crystal & space group & case & theory & remark & result \\
\hline
tetragonal Sc₂MoGa₅ & I4mm, #107 & (100) face, thickness t = 9.2 Å & PBEsol+DMFT & - & largest lasting moment of a d shell in the paramagnet 0.367 μB; largest instantaneous moment of a d shell 1.836 μB; mass enhancement of the quasiparticles 1.095 \\
tetragonal MnPd₅S & P4/mmm, #123 & - & PBEsol+DMFT & - & largest lasting moment of a d shell in the paramagnet 4.310 μB; largest instantaneous moment of a d shell 4.367 μB \\
trigonal Ti₃S₅Te & P3m1, #156 & - & PBEsol+DMFT & - & largest lasting moment of a d shell in the paramagnet 0.057 μB; largest instantaneous moment of a d shell 1.526 μB \\
TiN3Cl3 & P-1 & - & PBEsol+DMFT & - & largest lasting moment of a d shell in the paramagnet 0.000 μB; largest instantaneous moment of a d shell 1.302 μB \\
ilmenite nickel titanate & R3̄, #148 & Nb_Ti defect, 1 out of 8 & PBEsol+DMFT & not the ground state & largest lasting moment of a d shell in the paramagnet 1.867 μB; largest instantaneous moment of a d shell 1.906 μB \\
tetragonal BaMnNiP₂ & I4̄m2, #119 & - & PBEsol+DMFT & - & largest lasting moment of a d shell in the paramagnet 0.611 μB; largest instantaneous moment of a d shell 2.085 μB \\
tetragonal CuNi₅Sb₂ & I4/mmm, #139 & - & PBEsol+DMFT & - & largest lasting moment of a d shell in the paramagnet 0.126 μB; largest instantaneous moment of a d shell 0.984 μB; mass enhancement of the quasiparticles 1.478 \\
delafossite PdCoO2 & R-3m & Lu substituting for Pd, 1 in 7 & PBEsol+DMFT & - & largest lasting moment of a d shell in the paramagnet 0.136 μB; largest instantaneous moment of a d shell 1.019 μB \\